r2SCAN+rVV10 predicts that the removal of one surface atom as MgCl2(g) on previously adsorbate-free (100) face of MgO loaded with 11.4 HCl per square nanometer (A = 1.41 nm² per surface cell) (remark: not checked against measurements; a rebuilt layer, which a real surface needn't reach; an upper bound) has a removal energy of the most easily removed site found, with surface species providing any ligands of 2.95 eV.